Simulation summary

Formula	Space group	Case	Theory	Remark	Result
S1 Se7 Ta1 W3	P3m1	neutral tantalum-on-tungsten antisite (site 1 of 3), 36-atom cell	HSE06	-	DOS within ~0.4 eV of E_F 0.234 states/eV per atom
titanium platinum palladium silicide (TiPt4Pd3Si8)	Pm	neutral silicon-on-platinum antisite (site 4 of 4), 32-atom cell	r²SCAN	-	average displacement of first-nearest-neighbor atoms away from the defect site 0.012 Å; max. displacement of host atoms 0.270 Å
rubidium potassium cadmium arsenide (RbKCd2As2)	P-3m1	-	MACE-MPA-0 (machine-learned potential)	-	volume per atom 32.2 Å³/atom
(311)-oriented Cu3Au-type TiIr3 surface	-	3.5 Å film	vdW-DF-C09	doubtful: it includes the strain energy of another functional's geometry	surface formation energy 3.81 J m-2
MgLaCuZn	F-43m	neutral Mg vacancy, 32-atom cell, from the pure elements	r2SCAN+rVV10+SOC	doubtful	ΔE_f 1.84 eV
Mo1 S1 Se7 W3	Pm	neutral selenium vacancy defect (site 3 of 7), 24-atom cell, from the pure elements	SevenNet-0 (machine-learned potential)	doubtful: it includes the strain energy of another functional's geometry	ΔE_f 2.67 eV
barium bismuth oxide (Ba4Bi2O)	P21/m	neutral oxygen vacancy defect, 28-atom cell	r2SCAN+D3(BJ)	doubtful	total spin magnetic moment of the cell 0.250 μ_B; largest single-site spin moment (m_max) 0.048 μ_B
CaPbO3	Pnma	-	PBEsol+D3(BJ)	-	calculated direct band gap 1.142 eV
MnFeAl2	I-4m2	(100) surface, 3.6 Å film	TASK	-	calculated E_g 0.00 eV
(001)-oriented Cu1 Ga1 O1 S1 surface	P21/c	5.9 Å film	PBEsol	-	surface formation energy 0.65 J m-2
(100)-oriented intermetallic LaPt surface	Cmcm	5.9 Å film	PBEsol	-	DOS within ~0.2 eV of E_F 0.587 states/eV per atom
gallium aluminum phosphide (GaAl5P6)	R3	mercury replacing aluminum (site 2 of 3), 1 in 20	r²SCAN	-	a 6.706 Å; unit-cell parameter c 19.11 Å; average distance from the dopant site to its 4 nearest neighbors 2.518 Å; relative variation of the volume per atom 0.788 %
intermetallic Y2Co2Ga	P4/mbm	neutral gallium-on-cobalt antisite, 30-atom cell	r2SCAN+rVV10	-	DOS within ~0.4 eV of E_F 0.764 states/eV per atom; spin polarization around the Fermi energy -29.03 %; total spin magnetic moment of the cell 9.776 μ_B; largest single-site spin moment (m_max) 1.402 μ_B
(100)-oriented As1 In2 P1 surface	Pmn21	4.2 Å film	HSE06	-	surface formation energy 0.49 J m-2
intermetallic Pt4NiGa	Cmmm	-	r²SCAN	-	DOS within ~0.2 eV of E_F 0.588 states/eV per atom; spin polarization around the Fermi energy -27.12 %; largest single-site spin moment (m_max) 0.897 μ_B
GaTaO4	Pnc2	neutral Ta vacancy, 24-atom cell	DD-r2SCANH	-	calculated energy gap between occupied and unoccupied states 0.000 eV; total spin magnetic moment of the cell 5 μ_B; largest single-site spin moment (m_max) 0.923 μ_B